When C2H6Cd3I6N2O2 in Pnnm, #58 is calculated with r2SCAN+rVV10, the hole effective mass along the c axis is 0.31 m_0 and the hole eff. mass (b direction) is 2.3 m_0.

We ran DFT-r2SCAN on LaBS3O12 in C2/c, #15 and found that its avg. Bader vol. (La) is 18.2 Å^3, its avg. Bader vol. (B) is 1.1 Å^3, its avg. Bader vol. (S) is 3.4 Å^3 and its avg. Bader vol. (O) is 15.5 Å^3.

We ran r2SCAN+U on CsCaCrF6 in Imma, #74 and found that its electron effective mass along [100] is 0.57 m_0, its effective electron mass in the c direction is 24 m_0 and its electron effective mass along [010] is 43 m_0.

We ran DFT-r2SCAN on Cr5Rh6Zn in Immm, #71 and found that its magnetization M is 0.0 μB per atom.

We ran DFT-r2SCAN on B2 LaAg and found that its imaginary part of the dielectric constant due to interband transitions at 3 eV is 7.0 and its imaginary part of the dielectric constant due to interband transitions at 5 eV is 4.5.

We ran r2SCAN+U on KCu4(PO4)3 in P-1, #2 and found that its Weiss constant θ is -21 K.

When FeTi3(PO4)6 in R3 is calculated with r2SCAN+U, the EFG V_zz (Fe) is 1.01 ×10²¹ V/m² and the EFG asymmetry (Fe) is 0.00.

When Mg3CoRh2Sn3 in P-62m is calculated with DFT-r2SCAN, the L* value is 75, the colour parameter a* is 7, the b* value is 7 and the CIELAB chroma C* is 10.

When 4H-BaRuO3 in P63/mmc is calculated with DFT-r2SCAN, the barium 5d density of states at the Fermi energy per eV per barium atom is 0.033, the ruthenium 4d density of states at the Fermi energy per eV per ruthenium atom is 1.13 and the oxygen 2p density of states at the Fermi energy per eV per oxygen atom is 0.16.

When EuGd2O4 in Fd-3m, #227 is calculated with r2SCAN shifted to the HSE06 gap, the α at 589 nm (direct transitions only) is 0.00 per μm and the η_max of an ideal 0.5 μm thick solar cell (direct transitions only) is 15.8 %.

We ran DFT-r2SCAN on SrAcON in P4/mmm, #123 and found that its ⟨q_Bader⟩(Sr) is 1.50 e, its ⟨q_Bader⟩(Ac) is 1.98 e, its ⟨q_Bader⟩(O) is -1.52 e and its ⟨q_Bader⟩(N) is -1.96 e.

We ran DFT-r2SCAN on Mg3In2Bi in P4/mmm, #123 and found that its avg. Bader vol. (Mg) is 8.8 Å^3, its avg. Bader vol. (In) is 39.0 Å^3 and its avg. Bader vol. (Bi) is 40.6 Å^3.

We ran r2SCAN+rVV10 on YIn3Se4 in R-3m, #166 and found that its ΔH_f is -1.0 eV/atom.

We ran DFT-r2SCAN on WRu2Ir in Cmcm, #63 and found that its worst-axis ρ_0λ is 11.2 ×10⁻¹⁶ Ω m².

We ran r2SCAN shifted to the HSE06 gap on monoclinic Tb2O3 and found that its n (λ = 589 nm, E at 12° to a) is 1.97, its n at 589 nm along the indicatrix axis 22° from the crystallographic c axis is 2.01 and its refractive index n along [010] at λ = 589 nm is 2.02. Measurements on Tb2O3 (Ia-3) find a refractive index of 1.94 (ceramic).

We ran r2SCAN+rVV10 on Cd3Se2S in Cc and found that its elastic constant C11 is 82.3 GPa, its elastic constant C12 is 46.8 GPa, its elastic constant C13 is 41.9 GPa, its elastic constant C22 is 82.2 GPa, its elastic constant C23 is 42.1 GPa and its elastic constant C33 is 87.0 GPa.

We ran DFT-r2SCAN on Rh6IrAl in P4/mmm, #123 and found that its rhodium 4d density of states at the Fermi energy per eV per rhodium atom is 0.78, its iridium 5d density of states at the Fermi energy per eV per iridium atom is 1.00 and its aluminum 3p density of states at the Fermi energy per eV per aluminum atom is 0.10.

We ran DFT-r2SCAN on BaCu3Ga2 in Cmcm and found that its reflectivity at 450 nm is 50 %, its reflectivity at 550 nm is 54 %, its reflectivity at 633 nm is 57 % and its reflectivity at 650 nm is 58 %.

When Li2SrHfF8 in I-4, #82 is calculated with DFT-r2SCAN, the density of states effective mass for electrons is 23 m_0, the electron effective density of states (Nc) at room temperature is 2.7e+21 cm^-3, the spacing of the two lowest CBs is 0.70 eV, the m_h* is 26 m_0, the m*_DOS,h is 32 m_0 and the N_v at room temperature is 4.5e+21 cm^-3.

When Zr4PN2S in P-6m2, #187 is calculated with DFT-r2SCAN, the hyperbolic bandwidth is 0.00 eV and the average imaginary part of the interband relative permittivity (800–2500 nm) is 22.

When Tl2ZrI4Cl2 in C2/m, #12 is calculated with r2SCAN+rVV10, the electron effective mass along [010] is 0.76 m_0, the electron effective mass at 7° from the c axis is 0.91 m_0 and the m_n* at 7° to the bc-plane normal is 4.3 m_0.

When NaCd4P3 in R-3m, #166 is calculated with DFT-r2SCAN, the elastic constant C11 is 107 GPa, the elastic constant C12 is 45.3 GPa, the elastic constant C13 is 22.5 GPa, the elastic constant C33 is 54.9 GPa, the elastic constant C44 is 19.4 GPa and the elastic constant C14 is -2.3 GPa.

We ran r2SCAN+rVV10 on Ag2SnAsTe4 in P2/m, #10 and found that its imaginary part of the dielectric constant due to interband transitions at 0.5 eV is 11, its imaginary part of the dielectric constant due to interband transitions at 0.75 eV is 32, its imaginary part of the dielectric constant due to interband transitions at 1 eV is 38, its imaginary part of the dielectric constant due to interband transitions at 1.25 eV is 23, its imaginary part of the dielectric constant due to interband transitions at 1.5 eV is 40 and its imaginary part of the dielectric constant due to interband transitions at 2 eV is 42.

We ran r2SCAN+rVV10 on CsCo2Se3 in Cmcm, #63 and found that its volume per atom is 26 Å³/atom.